Computed values

The reaction Hf(NMe2)4 → C8H23HfN4* + H* (by C-H scission; Hf(NMe2)4 = tetrakis(dimethylamido)hafnium) at a full inhibitor layer of aniline (bound by aniline → C6H6N* + ½ H2; 2.0 per nm²), less one molecule per cell, on bare W(110) surface (lateral cell area 1.48 nm², under 10 Pa of gas) was studied in transition-state theory on optB88-vdW//r2SCAN+rVV10 (remark: not checked against measurements; an unconfirmed saddle; with estimated vibrations), where its Arrhenius parameter Ea for the rate constant from the adsorbed state at 250 °C equals 0.46 eV, its base-10 logarithm of the unimolecular rate constant from the adsorbed state in s⁻¹ at 250 °C equals 8.7, its log10(k_−1/s⁻¹) for the reverse step at 250 °C equals -1.5 and its log10 of the reactive sticking coefficient at 250 °C equals 0.0.
an isolated neutral Na–Na atom pair (lowest electronic state found, relative to the separated-atom limit) was studied in scalar-relativistic MP2 (remark: not checked against measurements), where its pair potential V(r) at r = 0.8 Å equals 92.71 eV, its pair potential V(r) at r = 0.9 Å equals 56.31 eV, its pair potential V(r) at r = 1 Å equals 34.30 eV, its pair potential V(r) at r = 1.1 Å equals 21.23 eV, its pair potential V(r) at r = 1.2 Å equals 13.43 eV and its pair potential V(r) at r = 1.3 Å equals 8.730 eV.
Within B3LYP-D4/C-PCM, the second transition state in the aqueous cleavage of the Ge-O bond of GeF3-OSiH3 (a cluster model of SiGe's oxide) by HF2⁻ (3 further explicit waters, etchant at 1 mol/L, associative path; at this point: Ge-F forms and H transfer) is found to have an interatomic distance r(Ge-O) for the bond to the departing group of 1.768 angstrom, a modulus of the imaginary frequency ωi of 58 cm^-1, an incipient Ge–F bond length of 3.084 angstrom and an angle between the incoming and leaving groups at the reaction center of 174 °.
Within rev-vdW-DF2, Al(C2H5)2(EtCp) adsorbed on Al/Ni-terminated NiAl(110) (remark: a bond is so stretched that an adsorbate may be little more than its pieces; some starts fell apart, so it may be short-lived) is found to have a ZPE change on adsorption of -0.04 eV, an adsorbate net charge from Bader charge analysis of -0.14 e, a change in work function due to adsorption of one adsorbate per 1.64 nm² of -0.59 eV and a highest unscaled harmonic adsorbate frequency ω_max of 3126 cm^-1.
graphene with an adsorbed Bi_5 cluster (lowest-energy non-flat-lying structure) was studied in r2SCAN+rVV10, where its shortest intracluster Bi–Bi distance equals 2.96 angstrom, its d_min(C_surf) equals 3.51 angstrom, its total Bader charge of the cluster equals 0.07 e, its ms of the cluster (Hirshfeld, net) equals 0.9 μ_B and its cluster adhesion energy referenced to the unrelaxed gas-phase cluster in its supported shape (positive means bound) equals 0.63 eV.
Within r2SCAN-D4//ωB97X-D3(BJ), the gas-phase ion-pair formation e⁻ + In(vinyl)2 → In(vinyl)⁺ + C2H3⁻ + e⁻ (remark: not checked against measurements) is found to have a thermodynamic threshold (T = 0 K) of 8.24 eV.
O vacancy near the amorphous SiO2/amorphous InGaZnO4 interface (model 2) (layer: amorphous InGaZnO4, distance from interface 1: 4.2 Å, bonded atoms: 3 Ga) was studied in HSE06 (remark: one site in one model; includes a wider rearrangement of the stack; not converged with the cell's size; a lower structure may be missing; this method missed its lab check), where its effective correlation energy U for defect charge q = +1 equals -1.15 eV.
Ag in an interstitial position (Ag_i) in 4H-carborundum (P63mc) (spin-polarized, total moment 1 μB at charge state 0 and 0 μB at charge state -1, not the lowest-energy structure but a metastable one at charge state -1) was studied in DD-r2SCAN + one-dimensional multiphonon theory with HSE06 coupling (remark: one charge is never the lowest (negative U); such values missed their lab check badly, and real capture can be far faster), where its electron capture cross-section σn at 300 K via direct multiphonon emission, defect charge q = 0 before capture equals 3.9e-15 cm².
Within LAK + defect scattering theory, off-center Cl on Ru's site in RuSi (Pm-3m) (remark: not checked against measurements) is found to have a Δρ0/c in the dilute limit of 24.7 μΩ cm per at.%.
MoSi2(s) formation via MoF5(g) + 13/12 Si3H8(g) → MoSi2(s) + 5/4 SiF4(g) + 13/3 H2(g) was studied in optB88-vdW//rev-vdW-DF2 (remark: this method missed its lab check, putting depositions too far uphill), where its electronic contribution to the reaction energy equals -7.25 eV, its ΔG_rxn (200 °C, each gas at 1 bar) equals -8.65 eV, its ΔG_rxn (300 °C, each gas at 1 bar) equals -8.91 eV and its ΔG_rxn (400 °C, each gas at 1 bar) equals -9.18 eV.
Within rev-vdW-DF2, CH4 adsorbate on the silicon-terminated (111) face of TiSi2 in the C54 structure is found to have a ZPE change on adsorption of 0.02 eV, an adsorbate net charge from Bader charge analysis of -0.02 e, a change in work function due to adsorption of one adsorbate per 1.36 nm² of -0.02 eV and a highest unscaled harmonic adsorbate frequency ω_max of 3057 cm^-1.
Within PBEsol, a TiN(001)/a-SiO2/TiN(001) sandwich structure with 1.7 additional oxygen atoms per square nanometre (interface-2) (remark: one small model of the interface; the same calculation in HSE06 failed its lab check on electron barriers) is found to have a hole injection barrier from the electrode Fermi level into the oxide valence band of 3.33 eV.
Randomly distributed substitutional Al on Cu sites in copper dialuminide (CuAl2) (I4/mcm) (2.9 defects per 100 lattice sites, i.e. 9% of the Cu sublattice) was studied in PBEsol, where its Fermi-level DOS per atom equals 0.32 states/(eV atom).
Within B2GP-PLYP-D3(BJ)//ωB97X-D3(BJ), the gas-phase dissociative ionization e⁻ + CuCp(NH3) → Cu(NH3)⁺ + Cp + 2 e⁻ (remark: not checked against measurements) is found to have a thermodynamic threshold (T = 0 K) of 9.11 eV.
A surface Al atom (bonded to 4 O, and to Cl of the adsorbate; 1.5 Å below the adsorbate-free surface's top heavy atom) beside reacted HCl (split into Cl (on Al) and H (on O)) on amorphous Al2O3 with 7.2 OH per nm² (coverage 0.90 per nm²) was studied in r2SCAN ΔSCF on r2SCAN+rVV10 geometries (remark: its lab check passed, but had no case like this; one small patch, and a learned potential made the glass; the surface is metastable, as it has a lower form; its calibration, in a metal, may not carry over; other products may be lower), where its Al 2p3/2 XPS binding energy referred to the vacuum level of the surface before adsorption and calibrated to a single measured peak equals 79.94 eV.
Within rev-vdW-DF2, the reaction AlH(EtCp)* → AlH* + (EtCp)* on Al/Ir-terminated IrAl(110) (remark: this method puts whole depositions too far uphill) is found to have a reaction energy relative to isolated adsorbed species, without coadsorbate interactions of 0.06 eV.